First-principles data

Crystal, Space group, Functional, Formation energy per atom [eV per atom]
intermetallic Ni2Pd7, "Fmmm, no. 69", HSE06, -0.19
BaLaTeS, C2/m, vdW-DF3-opt2, -1.94